Computed values

Compound & Symmetry & System & Functional & Remark & Lowest zone-centre optic mode frequency (negative when imaginary) [cm^-1] \\
\hline
cubic titanium cobalt iridium antimonide (Ti4Co3IrSb4) & P-43m & - & PET-OMat-S (machine-learned potential) & - & 97.26 \\
monoclinic yttrium copper telluride (YCuTe2) & C2/m & - & DFT-PBEsol & - & 53.78 \\
rhombohedral intermetallic NbMo2Ni & R-3m & - & PET-OMat-S (machine-learned potential) & - & -31.65 \\
tetragonal SeSiTi & P4/nmm & in the unit cell of ZrSiSe & DFT (r2SCAN) & - & 98.95 \\
AuAg2Te2 & C2/m & - & PET-OMat-S (machine-learned potential) & - & 16.06 \\
tetragonal intermetallic SrCd4Mg & P4/mmm & - & DFT-PBEsol & - & 54.54 \\
orthorhombic tantalum vanadium oxide (TaVO4) & Pmn21 & - & MACE-MPA-0 (machine-learned potential) & - & 56.89 \\
alpha-niobium(IV) oxide & I41/a & - & DFT-PBEsol & - & 65.99 \\
tetragonal H8Si & I-4m2 & under 0.5 GPa & DFT (LDA) & - & 114.1 \\
Au7Ni2In2 & Immm & - & MACE-MPA-0 (machine-learned potential) & - & 47.11 \\
anti-CdCl2-type cesium monoxide & R-3m & ε_biax = -1.5% in the (0001) plane & r²SCAN+D3(BJ) & - & 54.54 \\
orthorhombic intermetallic FeCuNi3 & Imm2 & - & PET-OMat-S (machine-learned potential) & - & 114.9 \\
orthorhombic intermetallic ScMnIr & Imma & - & PET-OMat-S (machine-learned potential) & doubtful: it relaxed to a cell whose proportions differ from the given one's by over 8% & 98.11 \\
rock-salt indium mononitride & - & ε_biax = -2.4% in the (001) plane & GFN1-xTB (tight binding) & - & 215.2 \\
hexagonal Br3HSi & P63 & - & rVV10 & - & 34.27 \\
monoclinic LiO8P3 & C2/m & - & MACE-MPA-0 (machine-learned potential) & doubtful: it relaxed to a cell whose proportions differ from the given one's by over 8% & 27.83 \\
tetragonal potassium platinum silver oxide (K5PtAgO2) & P4/mmm & - & MACE-MPA-0 (machine-learned potential) & - & 38.46 \\
trigonal zirconium tungsten oxide (Zr7W6O30) & P3 & in the unit cell of Ti7W6O30 & DFT (r2SCAN) & - & 46.23 \\
Pb5Se5Te & C2/m & - & MACE-MPA-0 (machine-learned potential) & - & -27.37 \\
tetragonal GeMn2Ru4Si & P4/mmm & - & DFT-PBEsol & - & 137.1 \\
tetragonal intermetallic IrRh6Cd & P4/mmm & - & PET-OMAD-S (machine-learned potential) & - & 105.9 \\
cubic barium molybdenum sulfide (BaMoS3) & Pm-3m & - & HSE12 & - & 70.47 \\
orthorhombic In4NP2Sb & Pmm2 & - & PET-MAD-S 1.6 (machine-learned potential) & - & 40.76 \\
tetragonal intermetallic Nb5Mn4Co & P4/mmm & - & PET-OMat-S (machine-learned potential) & - & 54.98 \\